Computed values

Crystal; Space group; Case; Theory; Remark; Result
Al₃B₅N₈; Cm, #8; ε = +2% along [100], all other strain components zero; GLLB-SC; doubtful; harmonic mean of the directional hole effective masses 0.744 m0
InAlSb2; P3m1; -1% uniaxial strain along [11-20]; DFT (PBEsol); -; "harmonic mean of the directional hole effective masses 0.083 m0; E_strain 0.675 meV/atom; uniaxial stress (tension positive) -0.685 GPa"
rosiaite-type strontium metaantimonate; -; under uniaxial strain of -2% in the [0001] direction; DFT (PBEsol); -; "harmonic mean of the directional hole effective masses 3.342 m0; E_strain 1.780 meV/atom; uniaxial stress (tension positive) -1.706 GPa"
Ba3SnNb2O9; P-3m1; +0.75% shear strain between [11-20] and [1-100]; DFT (PBEsol); -; "harmonic mean of the directional hole effective masses 0.487 m0; E_strain 0.158 meV/atom; shearing stress 0.448 GPa"
Y₂TaNbO₈; C2, #5; -; DFT (r2SCAN); -; harmonic mean of the directional hole effective masses 1.824 m0
La2BAlO6; P4/mmm; -; DFT (PBEsol); doubtful; harmonic mean of the directional hole effective masses 0.943 m0
Zn3CdTe4; P63mc; -; DFT (r2SCAN); -; harmonic mean of the directional hole effective masses 0.266 m0
Hf₈O₁₃; R-3, #148; (10-10) biaxial strain, ε_∥ = +1.6%, ε_⊥ = 0; DFT (PBEsol); doubtful; harmonic mean of the directional hole effective masses 0.835 m0
cubic perovskite RbZnF3; Pm-3m; +2% biaxial strain in the (110) plane; DFT (r2SCAN); doubtful; harmonic mean of the directional hole effective masses 1.248 m0
YInGa2O6; P-3m1; -; DFT (PBE); -; harmonic mean of the directional hole effective masses 1.953 m0
Cs₂TiGe₃O₉; P6₃/m, #176; (0001) biaxial strain, ε = -0.75%; DFT (PBE); -; "harmonic mean of the directional hole effective masses 3.863 m0; E_strain 0.821 meV/atom; average in-plane stress (σ_xx + σ_yy)/2 (tensile > 0) -0.849 GPa"
titanium dibromide; -; sheet, with the lattice vectors of ZrBr₂; DFT (PBEsol); doubtful: the gap is so narrow that the bands may be inverted; harmonic mean of the directional hole effective masses 1.885 m0
B5NP4; R3m; -; DFT (PBE); -; harmonic mean of the directional hole effective masses 0.337 m0
Zr2GeSiO8; I-4; -; DFT (r2SCAN); doubtful; harmonic mean of the directional hole effective masses 1.545 m0
Zr8O13; R-3; -; vdW-DF2; -; harmonic mean of the directional hole effective masses 0.604 m0
lead dichloride; Fm-3m, #225; -; DFT (PBE); -; harmonic mean of the directional hole effective masses 1.513 m0
In₂Al₃P₂As₃; R3m, #160; -; PBEsol+D3; -; harmonic mean of the directional hole effective masses 0.226 m0
K₃TaNb₂O₉; Cm, #8; (100) biaxial strain, ε = +2%; DFT (PBEsol); doubtful; harmonic mean of the directional hole effective masses 1.772 m0
BaTiO₂S; Pm, #6; under uniaxial strain of -2.4% in the [010] direction; DFT (r2SCAN); -; harmonic mean of the directional hole effective masses 0.693 m0
lanthanum scandate; C2/m, #12; -; rSCAN; -; harmonic mean of the directional hole effective masses 1.704 m0
LiPSe₂; Cc, #9; (100) biaxial strain, ε_∥ = +2.4%, ε_⊥ = 0; DFT (PBEsol); -; "harmonic mean of the directional hole effective masses 0.447 m0; E_strain 5.245 meV/atom; average in-plane stress (σ_xx + σ_yy)/2 (tensile > 0) 1.575 GPa"
In₃GaTe₄; -; sheet; BLYP; -; harmonic mean of the directional hole effective masses 2.595 m0
HgZn₅S₄Se₂; Cm, #8; (001) biaxial strain, ε_∥ = +1.5%, ε_⊥ = 0; DFT (PBE); -; "harmonic mean of the directional hole effective masses 0.334 m0; E_strain 4.363 meV/atom; average in-plane stress (σ_xx + σ_yy)/2 (tensile > 0) 2.026 GPa"
Al4Se3S; P3m1; -; DFT (LDA); -; harmonic mean of the directional hole effective masses 0.478 m0